chalcopyrite silver aluminum telluride (1 1 0), thickness t = 11.0 Å | PBEsol+D3(BJ) | ionization energy 5.24 eV